Calculated properties

| Compound | Space group | Theory | Remark | Formation energy [eV per atom] |
|---|---|---|---|---|
| MgZn4S3Te2 | Cm | DFT (PBEsol) | - | -0.7 |
| Mg4PdAg | #123 | DFT (PBEsol) | - | -0.3 |
| TaTiMo10 | #12 | DFT (r2SCAN) | - | -0.1 |
| WRuIrRh | #47 | SevenNet-0 (machine-learned potential) | - | -0.3 |
| Mg4AuTl | I422 | r2SCAN+rVV10 | - | -0.1 |
| KLiMgSe2 | I-4m2 | DFT (LDA) | - | -1.3 |
| RhCu3 | #47 | SCAN+rVV10 | doubtful: it includes the strain energy of another functional's geometry | 0.1 |
| ordered Sc0.25Ga0.25Al0.5N | #156 | DFT (r2SCAN) | - | -1.4 |
| Na2LiRhCl6 | #146 | r2SCAN+D3(BJ) | - | -1.6 |
| Sr3ZnN2O | P4/mmm | WC | doubtful: it includes the strain energy of another functional's geometry | -1.2 |
| TiRu3 | #221 | rSCAN | - | -0.2 |
| KNa2H3 | #71 | DFT (PBEsol) | - | -0.2 |
| Nb5In | #189 | PET-OMat-S (machine-learned potential) | - | 0.2 |
| W2V2CN3 | #6 | DFT (PBEsol) | - | -0.6 |
| ordered CdGe0.5Si0.5AsP | #5 | DFT (PBEsol) | - | -0.1 |
| BaHfSb2O8 | #12 | DFT (r2SCAN) | doubtful: two programs disagree under PBEsol | -2.3 |